## Mg2RhAu [P4/mmm]
MACE-MPA-0 (machine-learned potential) results
bulk modulus B: 88 GPa

## ScGaSi2O7 [C2]
r²SCAN results
bulk modulus B: 179 GPa

## TiCu8 [I4/mmm]
EAM (force field) results
bulk modulus B: 85 GPa

## antiperovskite Sr3SnO [Pm-3m]
AM05 results
bulk modulus B: 47 GPa

## ordered Mg1.5Cd0.5Sc3Ag [I4mm]
GGA-PBEsol results
bulk modulus B: 64 GPa

## ordered InAs0.25P0.125Sb0.625 [Cm]
PET-MAD-S 1.6+D3(BJ) (machine-learned potential) results
bulk modulus B: 50 GPa

## Be3Zn2CdSe3Te3 [P31m]
MACE-MPA-0 (machine-learned potential) results
bulk modulus B: 58 GPa

## Ag5Sn [C2/m]
PET-OMAD-S (machine-learned potential) results
bulk modulus B: 94 GPa

## Ta8Ni3Pt [P422]
r²SCAN results
bulk modulus B: 236 GPa

## Rb2MnI6 [Fm-3m]
PET-OMat-S (machine-learned potential) results
bulk modulus B: 8 GPa

## ordered LiHf0.5Zr1.5N3 [Cm]
PET-OMat-S (machine-learned potential) results
bulk modulus B: 129 GPa

## MgYPd5AsP [P4mm]
GGA-PBEsol results
bulk modulus B: 143 GPa

## Sc2BiSbSe6 [Cm]
SevenNet-0+D3(BJ) (machine-learned potential) results
bulk modulus B: 40 GPa

## HfZr5In8 [Cmmm]
PET-MAD-S 1.6 (machine-learned potential) results
bulk modulus B: 81 GPa

## AgZn2GaTe4 [Pm]
GGA-PBEsol results
bulk modulus B: 47 GPa

## Nb2CoAl3 [P63/mmc]
GGA-PBEsol results
bulk modulus B: 171 GPa

## Rb2Cu2ZrS4 [C2/m]
SevenNet-l3i5 (machine-learned potential) results
bulk modulus B: 44 GPa

## AsPN2F4 [Cm]
PBEsol+D3(BJ) results
bulk modulus B: 21 GPa

## NaLiMnBr2Cl2 [Pm]
r²SCAN results
bulk modulus B: 21 GPa

## Cd5PbS6 [C2/m]
HSE06 results
bulk modulus B: 74 GPa

## Ca2Zn4AlSn3 [C222]
r²SCAN results
bulk modulus B: 60 GPa

## Ba2MgS2I2 [I4/mmm]
N12 results
bulk modulus B: 32 GPa

## FeNi2 [I41/amd]
EAM (force field) results
bulk modulus B: 291 GPa

## YZrP2 [R-3m]
PET-OMat-S (machine-learned potential) results
bulk modulus B: 104 GPa